PBE+U predicts that Ba2CaNi3O6 (No. 69) has a magnetic moment per atom of 0.3 Bohr magnetons per atom. DFT (r2SCAN) gives Na2Li3VO5 (No. 15) a magnetic moment per atom of 0.0 Bohr magnetons per atom.